{"formula": "Po3Bi2", "case": "two-dimensional (2D) nanosheet, 2L, θ = 180°, Po atop Po", "xc": "HSE06+D3", "calculated lowest direct band-gap energy E_dir [eV]": 0.767, "interlayer binding energy of the bilayer [J/m2]": 0.187}
{"formula": "Zn4Ga2MgAl", "sg": "C2/m", "case": "(2+2) SL", "xc": "r²SCAN+D4", "calculated VBM–CBM gap [eV]": 0.00}
{"formula": "W4B3C3", "sg": "C2/m", "case": "(2+2) SL", "xc": "r²SCAN", "average nearest-neighbor distance around B (CN = 2) [Å]": 1.849, "average nearest-neighbor distance around C (CN = 2) [Å]": 1.802}
{"formula": "Fe2CoAl2Ga2", "sg": "Cmm2", "case": "(2+2) SL", "xc": "r²SCAN", "remark": "doubtful: the average over energy may be far from the value at the Fermi level itself, and can even change the other way", "DOS within ~0.4 eV of EF [states/eV per atom]": 0.596}
{"formula": "SnAt2", "case": "sheet, two layers, parallel, At over Sn", "xc": "r²SCAN", "E_vac − E_VBM [eV]": 5.46}
{"formula": "Au2In2Sb", "sg": "P-3m1", "xc": "PET-MAD-S 1.6 (machine-learned potential)", "formation energy per atom [eV atom⁻¹]": -0.14}
{"formula": "NbTiWCo", "sg": "P4mm", "xc": "PET-OMat-S (machine-learned potential)", "average volume per atom [A^3/atom]": 15.3}
{"formula": "PbAt2", "case": "two-dimensional (2D) nanosheet", "xc": "PBEsol+SOC", "EA [eV]": 4.30}